DFT results

[DFT (LDA)] Pt5Al in Cmmm, (010) surface, 5.8 Å film: density of states within about 0.2 eV of the Fermi energy = 0.896 states/eV per atom
[DFT-HSE06] (110) orthorhombic Mo2RhNi surface in Pmmm, 8.8 Å film: calculated energy gap = 0.00 eV
[DFT-HSE06] Ta3Ag2 in I4/mmm, (110) surface, 9.5 Å film: calculated energy gap = 0.00 eV
[DFT-PBEsol] tetragonal ScCoNiGe2 in I-4m2: incompressibility = 139 GPa
[optB88-vdW] triclinic Ca5Pd2 in P-1, point defect Ti_Ca (4-fold site), 1 in 20: density of states within about 0.4 eV of the Fermi energy = 0.768 states/eV per atom
[DFT-r2SCAN] (010) orthorhombic NbCoAs surface in Pnma, 7.4 Å film: density of states within about 0.2 eV of the Fermi energy = 0.844 states/eV per atom
[DFT-r2SCAN] orthorhombic Rb2SbF5 in Cmcm, point defect Ge_Sb, 1 in 4: total spin moment ms of the cell = 1 μB, highest spin magnetic moment among all atomic sites = 0.181 μB
[rVV10] trigonal Ac2SiBr2 in P-3m1: modulus of rigidity (Hill average) = 15.78 GPa, polycrystalline Young's modulus (Hill) = 39.94 GPa, stiffness matrix element C11 = 65.50 GPa, stiffness matrix element C12 = 24.08 GPa, stiffness matrix element C13 = 20.97 GPa
[DFT-PBEsol] ScGaAl4N6 in P3m1, neutral Al vacancy (site 3 of 4), 36-atom cell, from the pure elements: formation enthalpy = 9.56 eV
[BEEF-vdW] monoclinic W11Mo5 in Pm, neutral point defect Vac_Mo (site 3 of 4), 32-atom cell: density of states within about 0.4 eV of the Fermi energy = 0.519 states/eV per atom
[DFT (LDA)] monoclinic WReS4 in Cm: calculated energy gap = 0.00 eV
[mBEEF] Ti3MoPt in Cmcm, (001) surface, 8.8 Å film: density of states within about 0.2 eV of the Fermi energy = 0.760 states/eV per atom